First-principles data

## HfZrBa2O6 (space group Fm-3m)
PBEsol results
calculated energy gap: 3.28 eV

## CdInAlO4 (space group R3m)
PBE results
CBM effective mass: 0.21 m_0

## Pb2ZrSnO6 (space group I4mm)
LDA results
energy relative to the ordered Pmm2 structure: -18.86 meV/atom

## In2Sc2As3N (space group I4/mmm)
PBEsol+SOC results
remark: doubtful
electronic density of states near the Fermi level (within about 0.2 eV): 0.167 states/eV per atom

## TiZrSr2O6 (space group Amm2)
PBEsol results
remark: doubtful
hole effective mass mh* harmonically averaged over directions: 1.380 m_0

## MoWTe4 (space group P-6m2)
rev-vdW-DF2 results
CBM effective mass: 0.46 m_0

## BN (space group P-6m2), +2% biaxial strain in the (0001) plane, other dimensions held
LDA results
remark: doubtful: the k-points may have missed a band edge, or a crossing of bands
CBM effective mass: 0.80 m_0

## SnTiSr2O6 (space group P4/mmm)
PBE results
calculated energy gap: 1.99 eV